Calculated properties

Task: estimate the PET-OMat-S (machine-learned potential) result for the point defect Ga$_{Al}$ (next to 3 C) in rhombohedral Al$_{6}$C$_{3}$N$_{2}$ [R-3m, rhombohedral] (1 out of 24).
Answer: substitution energy 1.21 eV

Q: What does MACE-MPA-0 (machine-learned potential) give for the point defect Se$_{P}$ (4-fold site) in orthorhombic Ca$_{2}$Pt$_{7}$GaP$_{3}$ [F222, orthorhombic] (1 out of 12)?
A: The substitution energy is 0.71 eV.

Task: estimate the mBEEF result for the point defect Sb$_{S}$ (site 1 of 4) in trigonal Hf$_{2}$ZrNbS$_{8}$ [P-3m1, trigonal] (1 out of 24) (remark: doubtful: it includes the strain energy of another functional's geometry).
Answer: substitution energy 3.52 eV

Q: What does r2SCAN give for the point defect Te$_{I}$ (3-fold site) in monoclinic RbBeI$_{3}$ [C2/m, monoclinic] (1 out of 18)?
A: The substitution energy is 1.74 eV.